First-principles data

Within HSE06 on r²SCAN geometries, an O atom (bonded to 3 In and 1 Zn; 3.98 Å from the defect) at interstitial H (charge +1; as a hydroxyl; nearest metals In at 2.6 Å, In at 2.7 Å, Ga at 3.0 Å, Ga at 3.0 Å and Zn at 3.4 Å) in amorphous InGaZnO₄ (a-InGaZnO₄) (remark: such values missed their lab check; a learned potential made the glass) is found to have a ¹⁷O quadrupolar coupling constant C_Q of -2.35 MHz.